Simulation summary

Nb3Se4 in P6_3/m, face: (1 0 1) by r2SCAN => share of the equilibrium shape on {101} 2 %
PtYGe in Pnma, face: (1 0 1) by r2SCAN => share of the equilibrium shape on {101} 34 %